Computed values

formula; case; theory; substitution energy [eV]
beta-molybdenum diboride; Ga_Mo, 1 in 8; PET-OMat-S (machine-learned potential); 3.60